Calculated properties

Task: estimate the r2SCAN meta-GGA result for an In atom (bonded to 5 O; 3.52 Å from the defect) at an O vacancy holding one H (charge -1; as H on metal; the missing O was bonded to 2 In and 1 Ga; nearest metals Ga at 1.8 Å, In at 2.2 Å, In at 2.5 Å, Ga at 3.2 Å and In at 3.5 Å) in reduced-density amorphous InGaZnO4 (ρ = 5.24 g cm⁻³) (remark: not checked against measurements; a learned potential made the glass; metals trap two of the electrons, and in HSE06 such forms are almost never as stable as charge +1; includes a lasting rearrangement of the glass; without the cell's charged background, about 0.2 eV higher per unit of positive charge; with the core hole its sign may differ).
Answer: initial-state indium 1s core-electron binding energy minus its mean value in the film without defects 0.37 eV and ΔEB(In 1s, initial state) with respect to the same site in the defect-free cell 0.09 eV